Calculated properties

formula & case & functional & remark & result \\
\hline
gaseous WF5(thf) & name: pentafluoro(tetrahydrofuran)tungsten & ωB97M-V//ωB97X-D3(BJ) & not checked against measurements & adiabatic ionization energy 7.78 eV \\
gaseous VCl3(NHtBu) & name: (tert-butylamido)trichlorovanadium & r2SCAN-D4//ωB97X-D3(BJ) & not checked against measurements; the double hybrid and the other functionals disagree; the ion is at best metastable & adiabatic ionization energy 7.90 eV \\
gaseous MnMe(CO)3 & name: tricarbonyl(methyl)manganese & CCSD(T)//ωB97X-D3(BJ) & not checked against measurements; a large triples correction; a ground state's spin is unsure & adiabatic ionization energy 6.88 eV \\
gaseous Ti(CH2tBu)Cl2 & name: dichloro(neopentyl)titanium & ωB97M-V//ωB97X-D3(BJ) & not checked against measurements & ionization energy (adiabatic, cation rearranged) 7.14 eV \\